We ran HSE06+D3(BJ) on the O_N defect (site 2 of 2) in beta-silicon nitride (No. 176) (dopant: O, 4.17%) (remark: doubtful) and found that its net spin magnetic moment per cell is 0.249 Bohr magnetons and its largest single-site spin moment (m_max) is 0.010 Bohr magnetons. When the N_O defect (2-fold site) in molybdenum trioxide-II (No. 11) (dopant: N, 8.33%) is calculated with DFT (LDA), the net spin magnetic moment per cell is 1 Bohr magnetons and the largest single-site spin moment (m_max) is 0.645 Bohr magnetons. When the Au_Ni defect in gamma-nickel (substituted fraction x = 1/27) is calculated with DFT (r2SCAN) (remark: doubtful), the net spin magnetic moment per cell is 17.95 Bohr magnetons. When the Se_Br defect in rhombohedral BrIKRb (No. 160) (substituted fraction x = 1/7) is calculated with vdW-DF-C09, the net spin magnetic moment per cell is 1 Bohr magnetons and the largest single-site spin moment (m_max) is 0.826 Bohr magnetons. When a neutral W vacancy in Li2NiW2O8 (P-1) (26-atom cell) is calculated with MS2, the net spin magnetic moment per cell is 4 Bohr magnetons and the largest single-site spin moment (m_max) is 0.914 Bohr magnetons. We ran hybrid DFT (HSE06) on the Cr_Nb^0 defect (site 2 of 2) in hexagonal CrNb3S6 (No. 182) (40-atom host supercell) and found that its net spin magnetic moment per cell is 13.12 Bohr magnetons and its largest single-site spin moment (m_max) is 2.915 Bohr magnetons. We ran DFT (PBE) on a neutral Ge vacancy (site 1 of 3) in Ge3Si3N8 (Pm) (28-atom cell) and found that its net spin magnetic moment per cell is 4 Bohr magnetons and its largest single-site spin moment (m_max) is 0.353 Bohr magnetons. We ran DFT (PBEsol) on a neutral Fe vacancy in Fe2Se3O9 (P63/m) (28-atom cell) (remark: not the ground state) and found that its net spin magnetic moment per cell is 10 Bohr magnetons and its largest single-site spin moment (m_max) is 3.524 Bohr magnetons. When the Va_O^0 defect (next to 2 Ti) in monoclinic barium titanate (No. 6) (30-atom host supercell) is calculated with hybrid DFT (HSE06) (remark: doubtful), the net spin magnetic moment per cell is 2 Bohr magnetons. We ran DFT (r2SCAN) on Ta substituting for Zr (site 1 of 2) in ZrSiC2 (P3m1) (1 in 8) (remark: doubtful: the moment doesn't fit the electron count, so bands are partly filled on this k-mesh) and found that its net spin magnetic moment per cell is 0.884 Bohr magnetons and its largest single-site spin moment (m_max) is 0.115 Bohr magnetons. When the Va_Al^0 defect in kalsilite (AlKO4Si) (No. 173) (42-atom host supercell) is calculated with DFT (r2SCAN), the net spin magnetic moment per cell is 3 Bohr magnetons and the largest single-site spin moment (m_max) is 0.543 Bohr magnetons. We ran PBE+D3 on the Pb_Ga defect in rhombohedral AlGaO3 (No. 148) (substituted fraction x = 1/8) and found that its net spin magnetic moment per cell is 0.926 Bohr magnetons and its largest single-site spin moment (m_max) is 0.245 Bohr magnetons.